Calculated properties

chalcopyrite CdSnP2 (I-42d); HSE06 with spin-orbit coupling where it matters, over all directions; electron effective mass 0.09 electron masses; vs expt.: electron mass = 0.036 m_e (chalcopyrite, 300 K)
In₂HgO₄ (Fd3̄m); HSE06 with spin-orbit coupling where it matters, over all directions; electron effective mass 0.18 electron masses
Sc2GeTe4 (R-3m); r2SCAN, without spin-orbit coupling, over all directions; electron effective mass 1.47 electron masses
Al₂MgSe₄ (R3̄m); r2SCAN+rVV10, without spin-orbit coupling, over all directions; electron effective mass 0.21 electron masses